With r2SCAN meta-GGA, we obtain for YSc$_{2}$GaN$_{4}$ (yttrium scandium gallium nitride) (Pm, No. 6) a hole effective mass (harmonic mean over directions) of 0.647 mₑ. With PET-OMat-S (machine-learned potential), we obtain for CoNi$_{2}$Ag intermetallic (R-3m, No. 166) a VRH shear modulus G of 61.97 GPa, a polycrystalline Young's modulus (Hill) of 164.5 GPa, a C11 of 278.8 GPa, a C12 of 126.0 GPa, a C13 of 88.89 GPa and a C33 of 267.7 GPa. With GGA-PBEsol, we obtain for Sc$_{8}$Si$_{5}$C (I-4, No. 82) an atomic volume of 18 Å³/atom. With DD-RSH-CAM, we obtain for KLu$_{2}$NbO$_{6}$ (potassium lutetium niobium oxide) (R3, No. 146) a computed direct gap E$_{g}$,dir of 6.827 eV. Calculations on LaIrPt intermetallic (Imma, No. 74) with GGA-PBEsol yield a softest optical mode frequency at q = 0 (negative if unstable) of 58.80 cm-1. Calculations on In$_{4}$AuSbAs$_{4}$ (Imm2, No. 44) with GGA-PBEsol yield a near-Fermi-level density of states (DOS, window half-width ≈ 0.4 eV) of 0.382 states/eV per atom, a VRH shear modulus G of 12.48 GPa, a polycrystalline Young's modulus (Hill) of 34.83 GPa, a highest Gamma-point phonon wavenumber of the calculated cell of 213.7 cm-1, a ν$_{H}$ of 0.395 and a polycrystalline longitudinal elastic wave velocity v$_{l}$ of 3.378 km s⁻¹. With vdW-DF-cx, we obtain for Ag$_{4}$BC (P4/mmm, No. 123) a near-Fermi-level density of states (DOS, window half-width ≈ 0.2 eV) of 0.479 states/eV per atom. Calculations on K$_{2}$TiCl$_{2}$I$_{4}$ (C2/m, No. 12) with r2SCAN+D3(BJ)-ATM yield an atomic volume of 35 Å³/atom. With HSE06 hybrid DFT, we obtain for TiTa$_{3}$Si$_{2}$ (titanium tantalum silicide) (Fmm2, No. 42) a near-Fermi-level density of states (DOS, window half-width ≈ 0.4 eV) of 0.452 states/eV per atom. Calculations on Na2BaSnCl6 (R3) with r2SCAN+rVV10 yield an atomic volume of 28 Å³/atom. With GGA-PBEsol, we obtain for Al$_{3}$PAsSb (C222, No. 21) (remark: doubtful) an average electronic part of the relative permittivity of 10.18, an orientation-averaged phonon thermal conductivity at 300 K of 21.78 W/m-K, a direction-averaged lattice contribution to the thermal conductivity at 300 K with every element isotopically pure of 22.03 W/m-K and a zero-frequency electronic refractive index (directional average) of 3.191. Calculations on Au$_{5}$SiSb (P4/mmm, No. 123) with r2SCAN meta-GGA yield a near-Fermi-level density of states (DOS, window half-width ≈ 0.2 eV) of 0.247 states/eV per atom. With HSE06 hybrid DFT, we obtain for Te$_{3}$SeO$_{8}$ (C2, No. 5) (under 8 GPa) a longest Se bond length in the first coordination shell of 1.683 Å and a volumetric change of -14.54 %. Calculations on Ag$_{4}$CuAu$_{3}$Sb$_{4}$ (silver copper gold antimonide) (I-42m, No. 121) with r2SCAN meta-GGA yield a softest optical mode frequency at q = 0 (negative if unstable) of 18.87 cm-1. With LAK, we obtain for TiSi$_{2}$S$_{6}$ (P-31m, No. 162) a formation energy per atom of -0.7 eV atom⁻¹. Calculations on YGa2AlN4 (Pmm2) with rVV10 yield an electron effective mass of 0.22 mₑ. With r2SCAN meta-GGA, we obtain for W$_{5}$Nb$_{3}$ intermetallic (P-4m2, No. 115) a theoretical density of 14.66 g/cm^3, a ⟨d$_{NN}$⟩ of 2.640 Å, a lattice parameter a of 5.143 Å, a lattice parameter c of 5.128 Å and an average distance from the Nb site to its first coordination shell of 2.914 Å. Calculations on Al4N3P (Pm) with HSE06 hybrid DFT yield a formation energy per atom of -1.1 eV atom⁻¹. Calculations on SrCdO2 (Pnma) with r2SCAN+D4 (remark: doubtful) yield a static dielectric constant ε$_{0}$ of 14. Calculations on Al2PSb (Pmn21) (on the lattice of Ga2PSb) with GGA-PBEsol yield a computed energy gap of 0.4 eV. With PBEsol+DMFT, we obtain for BaRhCoP2 (I-4m2) a max. long-lived d moment (PM state) of 0.296 Bohr magnetons, a max. d-shell μ$_{inst}$ of 1.431 Bohr magnetons and a quasi-particle mass in units of the bare band mass of 1.276. With HSE06 hybrid DFT, we obtain for In3Ga3NAs5 (Pmm2) a near-Fermi-level density of states (DOS, window half-width ≈ 0.4 eV) of 0.024 states/eV per atom. With GGA-PBEsol, we obtain for magnesium hafnate (MgHfO$_{3}$) (R32, No. 155) an incompressibility of 155 GPa. With r2SCAN meta-GGA, we obtain for La2PdSi3 (C2) a near-Fermi-level density of states (DOS, window half-width ≈ 0.4 eV) of 0.430 states/eV per atom. With r2SCAN meta-GGA, we obtain for NaCd$_{2}$AlS$_{4}$ (sodium cadmium aluminum sulfide) (I-42m, No. 121) (fixed NaMg$_{2}$AlS$_{4}$ cell) a ⟨d$_{NN}$⟩ of 2.350 Å and a mean distance between the cadmium site and the 4 closest atoms of 2.512 Å. Calculations on CaLuS2 (P4/mmm) with HSE12s yield a near-Fermi-level density of states (DOS, window half-width ≈ 0.2 eV) of 0.239 states/eV per atom and a Fermi velocity averaged over the Fermi surface of 9.394 10⁵ m/s. Calculations on TiAu$_{2}$ intermetallic (I4/mmm, No. 139) (+1.2% isotropic strain within the (100) plane) with mBEEF yield a near-Fermi-level density of states (DOS, window half-width ≈ 0.2 eV) of 0.455 states/eV per atom, a Fermi velocity averaged over the Fermi surface of 3.339 10⁵ m/s, a spin polarization ratio near the Fermi energy of 45.31 % and a largest atomic spin magnetic moment of 0.485 Bohr magnetons. Calculations on YO$_{2}$ (yttrium oxide) (C2/m, No. 12) with r2SCAN meta-GGA yield a softest optical mode frequency at q = 0 (negative if unstable) of 137.8 cm-1, an orientation-averaged phonon thermal conductivity at 300 K of 17.51 W/m-K and a direction-averaged lattice contribution to the thermal conductivity at 300 K with every element isotopically pure of 17.52 W/m-K. Calculations on Mg$_{2}$Hg$_{5}$Te$_{7}$ (magnesium mercury telluride) (R3m, No. 160) with HISS yield a computed energy gap of 0.6 eV. With DFT-LDA, we obtain for AsAt$_{3}$ (R-3, No. 148) a softest optical mode frequency at q = 0 (negative if unstable) of 33.12 cm-1. Calculations on SrCa$_{4}$CdSe$_{6}$ (strontium calcium cadmium selenide) (C2/m, No. 12) (-1.2% isotropic strain within the (010) plane) with PET-OMat-S (machine-learned potential) yield an atomic volume of 27 Å³/atom. Calculations on ordered Ba$_{0.5}$Sr$_{2.5}$NiO$_{4}$ (C2, No. 5) with r2SCAN+rVV10 yield a magnetic moment per atom of 0.2 μB/atom.